Computed values

An O atom (bonded to 2 In and 1 Ga; 2.75 Å from the defect) at interstitial H (charge +1; as a hydroxyl; nearest metals Zn at 2.4 Å, In at 2.6 Å, In at 2.7 Å, Ga at 2.9 Å and In at 3.4 Å) in low-density amorphous InGaZnO$_{4}$ (5.53 g/cm³) was studied in LAK on r²SCAN geometries (remark: such values missed their lab check; a learned potential made the glass; includes a lasting rearrangement of the glass), where its quadrupole coupling C_Q of ¹⁷O equals 4.09 MHz.